First-principles data

r2SCAN meta-GGA run on amorphous In-Ga-Zn oxide (In:Ga:Zn = 1:1:4), O atom (bonded to 2 Ga and 2 Zn at 1.84 to 2.24 Å), defect-free, quenched sample 1 (remark: such values missed their lab check; a learned potential made the glass) finished: NQCC C_Q for ¹⁷O = 3.55 MHz, asymmetry parameter of the nuclear quadrupole interaction = 0.48
HSE06 on r2SCAN geometries run on amorphous InGaZnO4 (cooled at 270 K/ps), O atom (bonded to 2 In and 2 Zn; 3.73 Å from the defect) at an O vacancy holding one H (charge -1; as H on metal; the missing O was bonded to 1 In, 1 Ga and 2 Zn; nearest metals Zn at 1.8 Å, In at 2.0 Å, Ga at 2.2 Å, Zn at 2.3 Å and In at 3.4 Å) (remark: such values missed their lab check; a learned potential made the glass; it may ionize in a larger cell; metals trap two of the electrons, and in HSE06 such forms are almost never as stable as charge +1; includes a lasting rearrangement of the glass; the sign means little, as η is near 1) finished: NQCC C_Q for ¹⁷O = 2.81 MHz
r2SCAN on r2SCAN+rVV10 geometries run on bixbyite (Ia-3) Y2O3 with a hydroxylated (111) face carrying bridging OH at an areal density of 3.1 nm⁻², surface Y atom (bonded to 5 O; 1.4 Å below the adsorbate-free surface's top heavy atom) beside the adsorbed product of the step O-H* + HfCl4 → O-HfCl3* + HCl, surface coverage 0.52 nm⁻² (remark: the product may have lower forms) finished: Bader effective charge of yttrium in the ground state = 2.20 e, final-state partial charge on Y from Bader analysis, including the charge of the core hole = 2.50 e
r2SCAN meta-GGA run on wurtzite Al0.75Sc0.25N with Ca on 4.17% of the cation sites and O on 4.17% of the anion sites, stress-free, one quasi-random Al34Sc12Ca2N46O2 cell, single domain (remark: not checked against measurements) finished: stiffness matrix element C11 = 311 GPa, stiffness matrix element C12 = 142 GPa, stiffness matrix element C13 = 123 GPa, stiffness matrix element C33 = 237 GPa, stiffness matrix element C44 = 100 GPa
CCSD(T)//ωB97X-D3(BJ) run on the gas-phase dissociative electron attachment e⁻ + Si(O)H(OH) → SiH(OH) + O⁻ (remark: not checked against measurements) finished: 0 K thermochemical threshold energy = 4.88 eV
PBE0-D3(BJ)/SMD//B3LYP-D4 run on oxidative attack of peracetic acid on the Ge–Si bond of GeH2(OH)–SiH3 (a cluster mimicking SiGe) in aqueous medium, 3 more waters included explicitly, 1 mol dm⁻³ etchant, oxidation proceeds stepwise (remark: this method missed its lab check; the change with temperature is unreliable; ωB97M-V's barriers for Ge and SiGe are far above those from measured etch rates) finished: base-10 logarithm of the per-bond Eyring rate in s⁻¹ at 80 °C and an etchant concentration of 1 mol L⁻¹ = 0.4
r2SCAN meta-GGA run on V_O with added N near the a-Al2O3/a-In3GaZn2O8 interface, d_int = 6.7 Å (in a-In3GaZn2O8, from interface #2) (remark: one site in one model; not checked against measurements) finished: energy required to remove the N atom to a free neutral atom at fixed defect charge 0 = 3.03 eV
PBEsol ΔSCF on r2SCAN geometries run on CuAu-I ordered In0.5Ga0.5As, Sn_In, In and Ga in alternate (001) planes (the real alloy is mostly random), charge +1, atom: Ga with 4 As at 2.47 to 2.52 Å, 4.2 Å from the defect (remark: such values missed their lab check, which had only other elements; one k-point can split like atoms by about 0.3 eV) finished: Ga 2p XPS chemical shift relative to the defect-free host = 0.23 eV